Simulation summary

Formula  Space group  System  Theory  Remark  Result
Ta3Ge2Sn  P3m1  -  PBEsol  -  density of states within about 0.4 eV of the Fermi energy 0.729 states/eV per atom
NbSn2PtTe8  P2/m  -  HSE12s  -  density of states within about 0.4 eV of the Fermi energy 0.399 states/eV per atom
LaAu2ZnGa  F222  -  PBEsol  -  density of states within about 0.4 eV of the Fermi energy 0.597 states/eV per atom
Ti2WMoS2Se6  Pmm2  under biaxial strain of -2% in the (010) plane  vdW-DF-cx  -  density of states within about 0.4 eV of the Fermi energy 0.563 states/eV per atom
Sr8RuIr3  Pm-3m  -  PBEsol+SOC  -  density of states within about 0.4 eV of the Fermi energy 0.755 states/eV per atom
AlB2-type tantalum diboride  P6/mmm  -  sX-LDA  -  density of states within about 0.4 eV of the Fermi energy 0.296 states/eV per atom
Co4Ni6CuAg  I4/mmm  -  r²SCAN  -  density of states within about 0.4 eV of the Fermi energy 0.845 states/eV per atom; spin polarisation near the Fermi level -68.69 %; highest Γ-point phonon frequency of the simulation cell 279.6 cm-1; maximum local spin moment 2.004 μB; ΔH_mix relative to Co2Ni3Cu (P4/mmm) and Co2Ni3Ag (P4/mmm) 5.994 meV per atom
Ti2ZnN  Cmcm  -  HSE06  -  density of states within about 0.4 eV of the Fermi energy 0.386 states/eV per atom
MnNi  P4/mmm  cell parameters taken from MnCu  rMS-RPBEl  -  density of states within about 0.4 eV of the Fermi energy 0.833 states/eV per atom; maximum local spin moment 3.722 μB
Pt4Rh6LiAu  I4/mmm  -  HSE12s  -  density of states within about 0.4 eV of the Fermi energy 0.934 states/eV per atom
FeHfSb2  P-3m1  -  HSE06  -  density of states within about 0.4 eV of the Fermi energy 0.292 states/eV per atom
Mg2LaY3  P4/mmm  -  PBEsol  -  density of states within about 0.4 eV of the Fermi energy 1.203 states/eV per atom; highest Γ-point phonon frequency of the simulation cell 225.3 cm-1; ΔH_mix relative to MgLa2 (P4/mmm) and MgY2 (P4/mmm) -1.640 meV per atom
Pb3Si4Ge7  R3m  -  LDA+SOC  -  density of states within about 0.4 eV of the Fermi energy 0.185 states/eV per atom
Pd6FeCoAg4  I4/mmm  -  rVV10  not the ground state  density of states within about 0.4 eV of the Fermi energy 0.674 states/eV per atom; spin polarisation near the Fermi level -43.14 %; maximum local spin moment 3.079 μB
FeRh2Pb  I4/mmm  -  PBEsol  -  density of states within about 0.4 eV of the Fermi energy 0.876 states/eV per atom; spin polarisation near the Fermi level -59.57 %; highest Γ-point phonon frequency of the simulation cell 211.6 cm-1; maximum local spin moment 3.136 μB
PtNiCu2  P4/mmm  -  HSEsol  -  density of states within about 0.4 eV of the Fermi energy 0.482 states/eV per atom
Ni6InSb  P-6m2  -  LDA  -  density of states within about 0.4 eV of the Fermi energy 0.822 states/eV per atom; ΔH_mix relative to Ni3In (P63/mmc) and Ni3Sb (P63/mmc) -26.57 meV per atom
NiPdIn2  P4/mmm  -  LDA  -  density of states within about 0.4 eV of the Fermi energy 0.401 states/eV per atom; ΔH_mix relative to PdIn (Pm-3m) and NiIn (Pm-3m) 30.36 meV per atom
HfZrAu2Al2  Amm2  -  PBEsol  doubtful: it relaxed to a cell whose proportions differ from the given one's by over 8%  density of states within about 0.4 eV of the Fermi energy 0.397 states/eV per atom; highest Γ-point phonon frequency of the simulation cell 363.6 cm-1; ΔH_mix relative to ZrAuAl (P-6m2) and HfAuAl (P-6m2) -8.330 meV per atom
Hf2ZrTa3Mn6  Cmmm  -  optB88-vdW  -  density of states within about 0.4 eV of the Fermi energy 0.896 states/eV per atom; spin polarisation near the Fermi level -11.55 %; maximum local spin moment 0.178 μB
YScSeS  Cm  -  HSE06  -  density of states within about 0.4 eV of the Fermi energy 0.203 states/eV per atom; ΔH_mix relative to Sc2SeS (R3m) and Y2SeS (R3m) 19.14 meV per atom
AlInTe2  Cm  -  HSEsol  -  density of states within about 0.4 eV of the Fermi energy 0.186 states/eV per atom
Ba2SrLa3Ca6  I4mm  -  r²SCAN+SOC  -  density of states within about 0.4 eV of the Fermi energy 1.419 states/eV per atom
ScZn2  Fd-3m  -  r²SCAN+D3(BJ)-ATM  -  density of states within about 0.4 eV of the Fermi energy 0.765 states/eV per atom; direction-averaged Drude plasma frequency 4.497 eV; product of resistivity and electron mean free path, averaged over directions 11.13 10⁻¹⁶ Ω m²; energy per atom referenced to the P6/mmm structure 16.55 meV per atom